formula	space group	case	theory	remark	result
diamond cubic Si	Fd-3m, cubic	O(i)-S(Si), charge 0, Cs symmetry, local vibrational mode: the highest of 2, an asymmetric Si-O-Si stretch	r2SCAN	-	ω_harm 926 1/cm; harmonic vibrational frequency (64-site supercell, single k-point) 934 1/cm; harmonic vibrational frequency with ¹⁸O substituted for ¹⁶O at the defect O atom 884 1/cm; ω_harm (²⁸Si → ³⁰Si at one Si 1.65 Å from defect O) 921 1/cm
quartz (SiO2)	P3_221, trigonal	C(Si)-C(Si), charge +1, C1 symmetry, local vibrational mode: the highest of 5, mainly a stretch of O-C	HSE06 at r²SCAN's lattice	its lab check passed, but had no case like this	ω_harm 1824 1/cm